First-principles data

When ordered Sn₀.₅Si₀.₂₅Ge₀.₂₅SSe in P1̄, No. 2 is calculated with SevenNet-l3i5 (machine-learned potential) (remark: doubtful: it includes the strain energy of another functional's geometry), the heat of formation is -0.26 eV/atom.
When perovskite YGaO3 in Pnma is calculated with HSE06, the heat of formation is -2.90 eV/atom.
When corundum-type O₃Ti₂ is calculated with MACE-MPA-0 (machine-learned potential), the heat of formation is -3.03 eV/atom. When it is measured, the formation enthalpy is -1521 kJ/mol (trigonal, 298 K).
When LaSiZn in P6̄m2, No. 187 is calculated with r2SCAN+SOC, the heat of formation is -0.72 eV/atom.
When AlSb₄SnZr₁₀ in I422, No. 97 is calculated with PBEsol, the heat of formation is -0.74 eV/atom.
When Co3Ag2Cu2 in I4mm is calculated with MACE-MPA-0 (machine-learned potential), the heat of formation is 0.23 eV/atom.
We ran HSE06 on BaCuBiAs in P4/nmm (remark: doubtful: it includes the strain energy of another functional's geometry) and found that its heat of formation is -0.62 eV/atom.
We ran PBEsol+D3 on a freestanding sheet of ordered GaSe₀.₇₅S₀.₂₅ in Cm, No. 8 (1-layer-thick film) (remark: doubtful: it includes the strain energy of another functional's geometry) and found that its heat of formation is -0.54 eV/atom.
We ran PBEsol on Ba₅O₄ in I4/m, No. 87 and found that its heat of formation is -2.26 eV/atom.
When S₆SnV₂ in C2/m, No. 12 is calculated with PET-OMat-S (machine-learned potential) (remark: doubtful: it includes the strain energy of another functional's geometry), the heat of formation is -0.63 eV/atom.
We ran PBEsol on AgSnSb in F-43m and found that its heat of formation is 0.03 eV/atom.
We ran r2SCAN+SOC on BaInP in P4/nmm and found that its heat of formation is -0.86 eV/atom.
We ran PBEsol on CrFePd₅Pt in Amm2, No. 38 and found that its heat of formation is -0.09 eV/atom.
When SrAuP in P213 is calculated with SevenNet-0 (machine-learned potential), the heat of formation is -0.89 eV/atom.
We ran LDA on CoCuRu₂ in P6̄m2, No. 187 (remark: doubtful: it includes the strain energy of another functional's geometry) and found that its heat of formation is 0.24 eV/atom.
We ran PBEsol on Pb7Ga2 in P-31m and found that its heat of formation is 0.04 eV/atom.
We ran r2SCAN+D3(BJ) on Mo₃S₁₀Ti₂ in Cm, No. 8 and found that its heat of formation is -1.18 eV/atom.
We ran vdW-DF-C09 on Ca₂OS₃Sr₂ in Imm2, No. 44 and found that its heat of formation is -2.54 eV/atom.
When FeCo3Ga4 in P4/mmm is calculated with r²SCAN (remark: doubtful), the heat of formation is -0.14 eV/atom.
When InLaO in P4/nmm, No. 129 is calculated with r²SCAN, the heat of formation is -2.28 eV/atom.
We ran PBEsol on Hf₂Rh₃Y in P4/mmm, No. 123 and found that its heat of formation is -0.84 eV/atom.
When Y6TaNbO14 in C2 is calculated with LDA (remark: doubtful: it includes the strain energy of another functional's geometry), the heat of formation is -3.94 eV/atom.
When InLa₈Mg₂ in C2/m, No. 12 is calculated with HSE06 (remark: doubtful: it includes the strain energy of another functional's geometry), the heat of formation is -0.18 eV/atom.
When HgZn3S3Se in P3m1 is calculated with PET-OMat-S (machine-learned potential), the heat of formation is -0.60 eV/atom.
We ran HSE06 on Mo₃Ta₄W₂ in P3̄m1, No. 164 and found that its heat of formation is -0.16 eV/atom.
We ran MACE-MPA-0 (machine-learned potential) on Mg5CdSe6 in C2/m and found that its heat of formation is -1.11 eV/atom.
We ran LDA on ordered Cs₀.₅Rb₀.₅CO in Cmcm, No. 63 (remark: doubtful: it includes the strain energy of another functional's geometry) and found that its heat of formation is -0.97 eV/atom.
When BaF₆RbRh in F4̄3m, No. 216 is calculated with rVV10 (remark: doubtful: it includes the strain energy of another functional's geometry), the heat of formation is -2.82 eV/atom.
We ran HSE06 on AsBiGa₂Sn₄ in I4̄, No. 82 and found that its heat of formation is 0.00 eV/atom.
When 6H-BaRuO3 in P63/mmc is calculated with MACE-MPA-0 (machine-learned potential), the heat of formation is -1.90 eV/atom.
We ran PET-OMat-S (machine-learned potential) on Cd4SnS3Te2 in R3m and found that its heat of formation is -0.37 eV/atom.
We ran r2SCAN+rVV10 on BiIn₂Ti₅ in I4/mmm, No. 139 and found that its heat of formation is -0.24 eV/atom.